Formula	Space group	Method	CBM effective mass [m₀]
Ba$_3$HfTi$_2$O$_9$	Cmmm	revTPSS	0.66